First-principles data

At the HSE06 on r²SCAN geometries level, an In atom (bonded to 4 O and 1 H; to 5 O without the defect; 2.18 Å from the defect) at an O vacancy holding one H (charge -1; as H on metal; the missing O was bonded to 3 In and 1 Zn; nearest metals In at 1.7 Å, Zn at 2.0 Å, In at 2.5 Å, In at 2.7 Å and In at 2.8 Å) in low-density amorphous InGaZnO<sub>4</sub> (5.53 g/cm³) (remark: such values missed their lab check, which had only other elements; a learned potential made the glass; it may ionize in a larger cell; metals trap two of the electrons, and in HSE06 such forms are almost never as stable as charge +1) shows a C_Q(¹¹⁵In) of -278 MHz.
At the LAK on r²SCAN geometries level, an In atom (bonded to 4 O; 3.84 Å from the defect) at an O vacancy (charge 0; the missing O was bonded to 3 In; nearest metals In at 1.7 Å, In at 2.0 Å, In at 2.6 Å, In at 3.8 Å and In at 3.8 Å) in amorphous In2O3 (remark: such values missed their lab check, which had only other elements; a learned potential made the glass; it may ionize in a larger cell) shows a C_Q(¹¹⁵In) of -181 MHz.
According to DFT-r2SCAN, an In atom (bonded to 6 O; to 5 O without the defect; 3.73 Å from the defect) at an O vacancy (charge 0; the missing O was bonded to 3 In; nearest metals In at 1.7 Å, In at 2.1 Å, In at 2.1 Å, In at 3.1 Å and In at 3.6 Å) in amorphous mixed oxide of indium, gallium and zinc in the atomic proportions 10:1:1 (remark: such values missed their lab check, which had only other elements; a learned potential made the glass) has a C_Q(¹¹⁵In) of 255 MHz and an EFG asymmetry parameter η of 0.78.
At the HSE06 on r²SCAN geometries level, an In atom (bonded to 4 O; to 5 O without the defect; 2.89 Å from the defect) at an O vacancy (charge 0; the missing O was bonded to 1 In, 1 Ga and 2 Zn; nearest metals Ga at 1.7 Å, Zn at 1.9 Å, Zn at 2.0 Å, In at 2.9 Å and Ga at 3.2 Å) in amorphous mixed oxide of indium, gallium and zinc in the atomic proportions 4:2:3 (remark: such values missed their lab check, which had only other elements; a learned potential made the glass) shows a C_Q(¹¹⁵In) of 400 MHz.
At the DFT-r2SCAN level, an In atom (bonded to 5 O and 1 H; to 5 O without the defect; 2.22 Å from the defect) at an O vacancy holding two H (charge +2; as one H on metal and a hydroxyl; the missing O was bonded to 4 In; nearest metals In at 2.0 Å, In at 2.2 Å, In at 2.3 Å, In at 2.5 Å and Ga at 3.5 Å) in amorphous In-Ga-Zn oxide (In:Ga:Zn = 3:1:2) (remark: such values missed their lab check, which had only other elements; a learned potential made the glass; includes a lasting rearrangement of the glass) shows a C_Q(¹¹⁵In) of 216 MHz and an EFG asymmetry parameter η of 0.64.
At the r²SCAN with semicore states level, an In atom (bonded to 5 O at 2.04 to 2.33 Å) in amorphous In-Ga-Zn oxide (In:Ga:Zn = 2:1:1) (defect-free, quenched sample 4) (remark: such values missed their lab check, which had only other elements; a learned potential made the glass) shows a C_Q(¹¹⁵In) of 220 MHz.
At the HSE06 on r²SCAN geometries level, an In atom (bonded to 6 O; to 5 O without the defect; 3.78 Å from the defect) at an O vacancy holding one H (charge -1; as H on metal; the missing O was bonded to 3 In; nearest metals In at 1.9 Å, In at 2.2 Å, In at 2.4 Å, In at 2.5 Å and Ga at 3.6 Å) in amorphous mixed oxide of indium, gallium and zinc in the atomic proportions 5:1:6 (remark: such values missed their lab check, which had only other elements; a learned potential made the glass; it may ionize in a larger cell; metals trap two of the electrons, and in HSE06 such forms are almost never as stable as charge +1; includes a lasting rearrangement of the glass) shows a C_Q(¹¹⁵In) of -134 MHz.
At the DFT-r2SCAN level, an In atom (bonded to 5 O; 3.16 Å from the defect) at interstitial H (charge -1; as a hydroxyl; nearest metals Zn at 2.6 Å, In at 2.6 Å, Zn at 3.0 Å, In at 3.0 Å and In at 3.2 Å) in amorphous In-Ga-Zn oxide (In:Ga:Zn = 5:1:3) (remark: such values missed their lab check, which had only other elements; a learned potential made the glass; it may ionize in a larger cell; metals trap two of the electrons, and in HSE06 such forms are almost never as stable as charge +1; includes a lasting rearrangement of the glass) shows a C_Q(¹¹⁵In) of -175 MHz and an EFG asymmetry parameter η of 0.22.
According to DFT-r2SCAN, an In atom (bonded to 5 O; to 6 O without the defect; 2.47 Å from the defect) at an O vacancy holding one H (charge -1; as H on metal; the missing O was bonded to 3 In and 1 Ga; nearest metals Ga at 1.6 Å, In at 2.2 Å, In at 2.4 Å, In at 2.5 Å and Ga at 3.4 Å) in amorphous In-Ga-Zn oxide (In:Ga:Zn = 2:1:2) (remark: such values missed their lab check, which had only other elements; a learned potential made the glass; it may ionize in a larger cell; metals trap two of the electrons, and in HSE06 such forms are almost never as stable as charge +1; includes a lasting rearrangement of the glass; the sign means little, as η is near 1) has a C_Q(¹¹⁵In) of 169 MHz and an EFG asymmetry parameter η of 0.96.
At the LAK on r²SCAN geometries level, an In atom (bonded to 5 O and 1 H; to 5 O without the defect; 2.04 Å from the defect) at interstitial H (charge -1; as H on metal; nearest metals In at 1.9 Å, In at 2.0 Å, In at 2.2 Å, Zn at 2.9 Å and Ga at 3.2 Å) in amorphous mixed oxide of indium, gallium and zinc in the atomic proportions 2:2:1 (remark: such values missed their lab check, which had only other elements; a learned potential made the glass; usually not the lowest form at this charge) shows a C_Q(¹¹⁵In) of -338 MHz.
According to LAK on r²SCAN geometries, an In atom (bonded to 6 O at 2.11 to 2.49 Å) in amorphous mixed oxide of indium, gallium and zinc in the atomic proportions 4:1:1 (quenched sample no. 2, free of defects) (remark: such values missed their lab check, which had only other elements; a learned potential made the glass; the sign means little, as η is near 1) has a C_Q(¹¹⁵In) of 157 MHz.
According to DFT-r2SCAN, an In atom (bonded to 5 O at 2.05 to 2.19 Å) (the lower in coupling of 2 such) in amorphous In-Ga-O with In:Ga = 1:1 (quenched sample no. 3, free of defects) (remark: such values missed their lab check, which had only other elements; a learned potential made the glass) has a C_Q(¹¹⁵In) of -202 MHz and an EFG asymmetry parameter η of 0.35.
At the DFT-r2SCAN level, an In atom (bonded to 5 O; 3.45 Å from the defect) at an O vacancy holding two H (charge 0; as two H on metals; the missing O was bonded to 1 In, 2 Ga and 1 Zn; nearest metals Zn at 1.9 Å, Ga at 2.0 Å, In at 2.2 Å, Ga at 3.0 Å and Ga at 3.2 Å) in amorphous In-Ga-Zn oxide (In:Ga:Zn = 1:2:1) (remark: such values missed their lab check, which had only other elements; a learned potential made the glass; includes a lasting rearrangement of the glass; the sign means little, as η is near 1) shows a C_Q(¹¹⁵In) of -288 MHz and an EFG asymmetry parameter η of 0.98.
According to HSE06 on r²SCAN geometries, an In atom (with a share of the trapped electrons; neighbours O at 2.17, 2.25, 2.26, 2.28 and 2.42 Å; nearest metal In at 3.11 Å; 3.41 Å from the defect) at interstitial H (charge -1; as a hydroxyl; nearest metals In at 2.5 Å, In at 2.5 Å, In at 2.8 Å, In at 3.0 Å and In at 3.1 Å) in amorphous In-Ga-O with In:Ga = 3:1 (remark: such values missed their lab check, which had only other elements; a learned potential made the glass; it may ionize in a larger cell; metals trap two of the electrons, and in HSE06 such forms are almost never as stable as charge +1; includes a lasting rearrangement of the glass) has a C_Q(¹¹⁵In) of -182 MHz and an EFG asymmetry parameter η of 0.74.
At the LAK on r²SCAN geometries level, an In atom (bonded to 6 O; 3.78 Å from the defect) at an O vacancy holding two H (charge +2; as one H on metal and a hydroxyl; the missing O was bonded to 2 In and 2 Zn; nearest metals In at 2.0 Å, Zn at 2.1 Å, In at 2.7 Å, Zn at 3.3 Å and Zn at 3.4 Å) in amorphous In-Zn-O with In:Zn = 2:1 (remark: such values missed their lab check, which had only other elements; a learned potential made the glass) shows a C_Q(¹¹⁵In) of -172 MHz.
At the DFT-r2SCAN level, an In atom (neighbours O at 2.03, 2.08, 2.13 and 2.14 Å; nearest metal Zn at 2.94 Å; 2.15 Å from the defect) at an O vacancy (charge +2; the missing O was bonded to 4 In; nearest metals In at 2.1 Å, In at 2.2 Å, In at 2.4 Å, In at 2.8 Å and Zn at 3.0 Å) in amorphous In-Zn-O with In:Zn = 1:2 (remark: such values missed their lab check, which had only other elements; a learned potential made the glass; includes a lasting rearrangement of the glass; the sign means little, as η is near 1) shows a C_Q(¹¹⁵In) of -193 MHz and an EFG asymmetry parameter η of 0.89.